Computed values

compound & symmetry & case & theory & remark & result \\
\hline
CaAg2Se2 & P-3m1, no. 164 & - & mBEEF & - & calculated VBM–CBM gap 1.20 eV \\
Ag2GeTe3 (1 1 0) & Cmc21, no. 36 & 19.8 Å film & HISS & doubtful: it includes the strain energy of another functional's geometry & surface energy per unit area 0.22 J/m2 \\